Computed values

GGA-PBEsol gives FeCu₂Al₄ intermetallic (space group R3m) (R3m order with 75% unlike pairs) a total energy with respect to the R3̄m configuration with 100% unlike-atom pairs of 38.58 meV per atom. BEEF-vdW gives La₄ZnAg₂Ga intermetallic (space group R3̄m) (R-3m order with 50% unlike pairs) (remark: doubtful: it includes the strain energy of another functional's geometry) a total energy with respect to the R3̄m configuration with 100% unlike-atom pairs of -9.548 meV per atom. SevenNet-l3i5 (machine-learned potential) predicts that TiNb₂Ru₄Al intermetallic (space group R3m) (R3m order with 50% unlike pairs) has a total energy with respect to the R3̄m configuration with 100% unlike-atom pairs of 48.10 meV per atom. HSE06 hybrid DFT predicts that MgZr2Pt4Zn (space group R-3m) (R-3m order with 50% unlike pairs) (remark: doubtful: it includes the strain energy of another functional's geometry) has a total energy with respect to the R3̄m configuration with 100% unlike-atom pairs of 32.45 meV per atom.